Within GGA-PBEsol, the (100) surface of Sc2MoGa5 in I4mm (12.3 Å film) is found to have a surface energy of 1.47 J/m².